Simulation summary

Sn-doped AlAs (F-43m, 6.25% of Al sites substituted, 1.4×10²¹ cm⁻³), periodically doped with neutral impurities, r2SCAN cell parameters from before doping, excluding SOC
functional: LAK on r²SCAN geometries
remark: not checked against measurements; its carriers are neither clearly free nor bound
mean energy of the majority-spin Sn s level in the conduction band (above the valence band edge): 2.31 eV
bottom of the majority-spin Sn s level in the conduction band (above the valence band edge): 2.07 eV
top of the majority-spin Sn s level in the conduction band (above the valence band edge): 2.57 eV
filling of the majority-spin Sn s level in the conduction band: 62 %
share on Sn of the majority-spin Sn s level in the conduction band: 30 %